hexagonal Sc4C2PI (P-6m2) | r2SCAN+rVV10 | volumetric mass density: 4.32 g/cm^3 | energy relative to competing phases: 56 meV atom⁻¹ | cohesive energy (E_coh): 5.69 eV/atom | density of states at the Fermi level: 0.13 per eV per atom